β-ZrF4(100), reaction Zr* + 4 F* + 3 SiI4(g) → Zr vacancy + ZrFI3(g) + 3 SiFI3(g) at a top Zr atom (originally bonded to 6 F), 1.54 nm² cell by ωB97M-V//r²SCAN+rVV10 (remark: r2SCAN+rVV10 missed its lab check on which materials etch) -> overall reaction energy per atom removed 2.82 eV
a-HfF4, reaction Hf* + 4 F* + CO(g) → Hf vacancy + HfF4(CO)(g) at a top Hf atom (originally bonded to 6 F), surface unit cell of 1.39 nm² by RPBE//r²SCAN+rVV10 (remark: not checked against measurements; one site of one small amorphous model) -> overall reaction energy per atom removed 0.60 eV
a-AlF3, reaction Al* + 3 F* + 3 Sn(acac)2(g) → Al vacancy + Al(acac)3(g) + 3 SnF(acac)(g) at a top Al atom (originally bonded to 5 F), surface unit cell of 1.39 nm² by RPBE//r²SCAN+rVV10 (remark: r2SCAN+rVV10 missed its lab check on which materials etch; one site of one small amorphous model) -> overall reaction energy per atom removed 0.52 eV
fluorinated wurtzite ZnO(10-10), with 11.9 F per nm², reaction Zn* + 2 F* + HCOOH(g) → Zn vacancy + ZnF(HCOO)(g) + HF(g) at a top Zn atom (originally bonded to 4 F and 1 O), 1.34 nm² cell by ωB97M-V//r²SCAN+rVV10 (remark: r2SCAN+rVV10 missed its lab check on which materials etch; the surface is metastable, as it has a lower form) -> overall reaction energy per atom removed 2.50 eV
fluorinated α-Al2O3 (0001) surface with an F coverage of 15.3 nm⁻², reaction Al* + 3 F* + 2 Zn(C2H5)2(g) → Al vacancy + AlF(C2H5)2(g) + 2 ZnF(C2H5)(g) at a top Al atom (originally bonded to 3 O and 3 F), surface unit cell of 1.37 nm² by r²SCAN+rVV10 (remark: this method missed its lab check on which materials etch) -> overall reaction energy per atom removed 6.23 eV
bulk crystalline MgF2 (space group P42/mnm), etch reaction MgF2(s) + 2 pyridine(g) → MgF2(py)2(g) (py = pyridine) by HSE06-D3(BJ)//r²SCAN+rVV10 (remark: only r2SCAN+rVV10 has a lab check's verdict) -> overall reaction energy per atom removed 1.68 eV
bare CuO(111), reaction Cu* + 2 Hacac(g) → Cu vacancy holding 2 H + Cu(acac)2(g) at a top Cu atom (originally bonded to 3 O), 1.39 nm² cell by RPBE//r²SCAN+rVV10 (remark: r2SCAN+rVV10 missed its lab check on which materials etch; another spin state is close in energy; its electronic state is in doubt; r2SCAN+rVV10 distorts this crystal's cell) -> overall reaction energy per atom removed -0.49 eV
(0001) surface of LaF3, reaction La* + 3 F* + 2 Sn(acac)2(g) → La vacancy + LaF(acac)2(g) + 2 SnF(acac)(g) at a top La atom (originally bonded to 9 F), surface unit cell of 1.33 nm² by rev-vdW-DF2//r²SCAN+rVV10 (remark: r2SCAN+rVV10 missed its lab check on which materials etch) -> overall reaction energy per atom removed 4.32 eV
ZrO2(-111) (monoclinic phase, bare surface), reaction Zr* + 4 Hhfac(g) → Zr vacancy holding 4 H + Zr(hfac)4(g) at a top Zr atom (originally bonded to 6 O), surface unit cell of 1.33 nm² by HSE06-D3(BJ)//r²SCAN+rVV10 (remark: r2SCAN+rVV10 missed its lab check on which materials etch) -> overall reaction energy per atom removed -2.45 eV
(10-14) surface of MnCl2, reaction Mn* + 2 Cl* + 2 CO(g) → Mn vacancy + MnCl2(CO)2(g) at a top Mn atom (originally bonded to 5 Cl), surface unit cell of 1.58 nm² by ωB97M-V//r²SCAN+rVV10 (remark: not checked against measurements; another spin state is close in energy) -> overall reaction energy per atom removed 2.52 eV
Ru(0001) with an adatom, reaction Ru* + 2 Hacac(g) → Ru(acac)2(g) + H2(g) at the added Ru atom (originally bonded to 3 Ru), surface unit cell of 1.57 nm² by rev-vdW-DF2//r²SCAN+rVV10 (remark: not checked against measurements; its electronic state is in doubt) -> overall reaction energy per atom removed 0.85 eV
bixbyite-structure Y2O3(111) fluorinated to 3.1 F per nm², reaction Y* + 3 F* + Hhfac(g) → Y vacancy + YF2(hfac)(g) + HF(g) at a top Y atom (originally bonded to 3 O and 3 F), surface unit cell of 1.94 nm² by r²SCAN+rVV10 (remark: this method missed its lab check on which materials etch) -> overall reaction energy per atom removed 7.93 eV